PBEsol + a Boltzmann-Landauer line model gives a polycrystalline hcp Ru interconnect line with a 2 nm nonconducting liner (2:1 depth:width trench, 295 K, diffuse surface scattering, grain length = wire width) (remark: not checked against measurements; some of the line model's inputs missed their lab checks; the grain boundaries' resistance may not be converged) a line resistance per unit length at 10 nm trench width of 2160 Ω/μm, a line resistance per unit length at 15 nm trench width of 505 Ω/μm, a line resistance per unit length at 20 nm trench width of 207 Ω/μm and a line resistance per unit length at 50 nm trench width of 18.3 Ω/μm.
r2SCAN + a Boltzmann-Landauer line model gives a polycrystalline L12 Al3Sc interconnect line with a 1 nm nonconducting liner (trench twice as deep as wide, 295 K, diffuse walls, grains as long as the conductor is wide) (remark: not checked against measurements; some of the line model's inputs missed their lab checks; the grain boundaries' resistance may depend on the cell) a line resistance per unit length at 8 nm trench width of 5740 Ω/μm, a line resistance per unit length at 10 nm trench width of 2670 Ω/μm, a line resistance per unit length at 15 nm trench width of 727 Ω/μm, a line resistance per unit length at 20 nm trench width of 307 Ω/μm, a line resistance per unit length at 50 nm trench width of 24.9 Ω/μm and a line resistance per unit length at 12 nm trench width of 1470 Ω/μm.
r2SCAN + a Boltzmann-Landauer line model predicts that a polycrystalline NiSi line of MnP type with a 0.5 nm non-conducting liner (2:1 depth:width trench, 295 K, diffuse surface scattering, grain length = wire width) (remark: not checked against measurements; some of the line model's inputs missed their lab checks; the grain boundaries' resistance may not be converged; the grain boundaries' resistance may depend on the cell) has a line resistance per unit length at 8 nm trench width of 4850 Ω/μm, a line resistance per unit length at 10 nm trench width of 2450 Ω/μm, a line resistance per unit length at 15 nm trench width of 747 Ω/μm, a line resistance per unit length at 20 nm trench width of 334 Ω/μm and a line resistance per unit length at 50 nm trench width of 31.2 Ω/μm.
LAK + a Boltzmann-Landauer line model gives a polycrystalline fluorite NiSi2 interconnect line with a 1 nm nonconducting liner (trench twice as deep as wide, 295 K, diffuse walls, grain length three times the conductor's width) (remark: not checked against measurements; some of the line model's inputs missed their lab checks; the grain boundaries' resistance may not be converged) a line resistance per unit length at 12 nm trench width of 1680 Ω/μm.
LAK + a Boltzmann-Landauer line model predicts that a polycrystalline bcc W interconnect line with a 0.5 nm nonconducting liner (2:1 depth:width trench, 295 K, diffuse surface scattering, grain length = wire width) (remark: not checked against measurements; some of the line model's inputs missed their lab checks) has a line resistance per unit length at 8 nm trench width of 3960 Ω/μm, a line resistance per unit length at 10 nm trench width of 1980 Ω/μm, a line resistance per unit length at 15 nm trench width of 593 Ω/μm, a line resistance per unit length at 20 nm trench width of 261 Ω/μm and a line resistance per unit length at 50 nm trench width of 22.9 Ω/μm.
PBEsol with spin–orbit coupling + a Boltzmann-Landauer line model gives a polycrystalline C11b WSi2 interconnect line with a 1 nm nonconducting liner (trench twice as deep as wide, 295 K, diffuse walls, grain length three times the conductor's width) (remark: not checked against measurements; some of the line model's inputs missed their lab checks; the grain boundaries' resistance may depend on the cell; the grain boundaries' resistance may not be converged; another form of a grain boundary would change it) a line resistance per unit length at 12 nm trench width of 4530 Ω/μm.